Computed values

When cyclo[CH2CH2CH2CH2CH] adsorbed on Ni/Si-terminated NiSi(111) is calculated with RPBE//rev-vdW-DF2 (remark: the same calculation in rev-vdW-DF2 missed its lab check), the formation energy (against CH4(g) and H2(g)) is 4.13 eV. When SiH3 adsorbed on Ru(0001) precovered with 7.9 O per nm² (1.02 nm² cell) is calculated with r2SCAN+rVV10//rev-vdW-DF2 (remark: the same calculation in rev-vdW-DF2 missed its lab check on clean surfaces), the formation energy (against SiH4(g) and H2(g)) is -1.96 eV and the change in adsorption energy from the clean surface (positive if weaker) is 1.02 eV.